| compound | system | theory | nearest-neighbour distance from the molecule's Cl to surface Ru [Å] | nearest-neighbour distance from the molecule's Mo to surface Ru [Å] | z(Mo, precursor) − z(top heavy atom, undisturbed layer) [Å] | Q_Bader(adsorbate) [e] |
|---|---|---|---|---|---|---|
| clean ruthenium (0001) surface | MoCl5 adsorbed on a full inhibitor layer of 3-hexyne (bound by hexyne → C6H9* + ½ H2; 3.2 per nm²), less one molecule per cell,, 1.57 nm² of surface per supercell | r2SCAN+rVV10 | 2.36 | 2.64 | -1.5 | -1.21 |